Formula  Symmetry  Theory  Zero-point correction to E$_{g}$ from r2SCAN phonons, excluding lattice expansion [meV]  Fixed-cell band-gap renormalisation at 300 K using r2SCAN phonons [meV]
NbAlSr$_{2}$O$_{6}$  Fm$\bar{3}$m  r2SCAN's harmonic phonons  -502  -552
Y$_{2}$Lu$_{2}$C$_{3}$  I2$_{1}$3  r2SCAN's harmonic phonons  -66  -92